{"formula": "short-circuited W(110)/Pca2_1-Hf0.5Zr0.5O2(001)/W(110) heterostructure", "case": "8 cation planes thick, ordered alloy, bcc W strained to fit the film, abrupt single-domain model, polarization counted from cubic fluorite, with 1/2 O removed and 1/2 F added for each outermost cation at its top interface, polarized toward the top interface", "xc": "r2SCAN+rVV10", "remark": "not checked against measurements", "top-interface n-type SBH change from its stoichiometric value [eV]": -0.14}
{"formula": "short-circuited Ru(0001)/Pca2_1-Hf0.5Zr0.5O2(111)/Ru(0001) heterostructure", "case": "6 cation planes thick, ordered alloy, hcp Ru strained to fit the film, abrupt single-domain model, polarization counted from cubic fluorite, with Y in place of all the outermost cations and 1/2 O removed for each outermost cation at its top interface, polarized away from the top interface", "xc": "RPBE on r2SCAN+rVV10 geometries", "remark": "not checked against measurements", "top-interface n-type SBH change from its stoichiometric value [eV]": 0.68}
{"formula": "short-circuited Mo(110)/Pca2_1-Hf0.5Zr0.5O2(001)/Mo(110) heterostructure", "case": "8 cation planes thick, ordered alloy, bcc Mo strained to fit the film, abrupt single-domain model, polarization counted from cubic fluorite, with 1 O added for each outermost cation at its top interface, polarized away from the top interface", "xc": "RPBE on r2SCAN+rVV10 geometries", "remark": "not checked against measurements", "top-interface n-type SBH change from its stoichiometric value [eV]": 0.26}